Simulation summary

- V2Pd3Au3 (Fmmm): OFR2 (remark: doubtful: it includes the strain energy of another functional's geometry) alloy formation enthalpy from the Pm-3m parent compounds VPd3 and VAu3 -22.55 meV atom⁻¹